Calculated properties

r2SCAN+rVV10 run on Ba-doped tetragonal (P42/nmc) Hf0.5Zr0.5O2 with Ba on 6.25% of cation sites and compensating vacancies on 3.12% of O sites, clamped to the polar phase's (001) plane at 0% biaxial strain, in its own lowest orientation, one quasi-random Hf15Zr15Ba2O62 cell (remark: the tetragonal cell is distorted, and is tetragonal only on average) finished: mean atomic charge of Ba from Bader analysis = 1.54 e, mean atomic charge of Hf from Bader analysis = 2.72 e, mean atomic charge of Zr from Bader analysis = 2.69 e, mean atomic charge of O from Bader analysis = -1.36 e